First-principles data

Ir$_{4}$Mg$_{4}$AlB [C2/m] was studied in PET-OMAD-S (machine-learned potential), where its enthalpy of formation equals -0.4 eV atom⁻¹.
Within MACE-MPA-0 (machine-learned potential), Nb$_{2}$S$_{5}$ [C2/c] is found to have an enthalpy of formation of -0.7 eV atom⁻¹.
HgZn$_{4}$S$_{5}$ [I-4] was studied in SevenNet-0 (machine-learned potential), where its enthalpy of formation equals -0.7 eV atom⁻¹.
Within LDA, HfZr3Ga4Sb4 [I4mm] (remark: doubtful: it includes the strain energy of another functional's geometry) is found to have an enthalpy of formation of -0.5 eV atom⁻¹.
Cd2InBiO6 [R3] was studied in MS1 (remark: doubtful: it includes the strain energy of another functional's geometry), where its enthalpy of formation equals -1.1 eV atom⁻¹.
Rb2KNbO4 [I-42m] was studied in r2SCAN, where its enthalpy of formation equals -2.3 eV atom⁻¹.
MgPt$_{6}$Ga [P4/mmm] was studied in r2SCAN, where its enthalpy of formation equals -0.5 eV atom⁻¹.
Within AM05, Ag$_{2}$Fe$_{2}$SeTe$_{3}$ [C2] (remark: not the ground state; doubtful: it includes the strain energy of another functional's geometry) is found to have an enthalpy of formation of 0.1 eV atom⁻¹.